Calculated properties

Compound  System  Theory  Remark  Shortest edge of the pseudocubic cell [Å]  Middle edge of the pseudocubic cell [Å]  Longest edge of the pseudocubic cell [Å]
monoclinic (P21/c) Hf0.5Zr0.5O2 with Al on 12.5% of the cation sites and compensating vacancies on 3.12% of the O sites  clamped to the polar phase's (111) plane at -2% biaxial strain, in its own lowest orientation, one quasi-random Hf14Zr14Al4O62 cell  r2SCAN+rVV10  not checked against measurements; the monoclinic phase is strongly distorted  5.039  5.098  5.279
monoclinic Hf$_{0.5}$Zr$_{0.5}$O$_2$, space group P21/c  +2% biaxial strain relative to the polar phase's (101) plane, lowest-energy orientation for this phase, one Hf$_{16}$Zr$_{16}$O$_{64}$ SQS cell  r2SCAN+rVV10  not checked against measurements  5.014  5.106  5.141